Crystal  Symmetry  Method  Cohesive energy [eV/atom]
AlPS2Se2  No. 5  AFQMC  3.645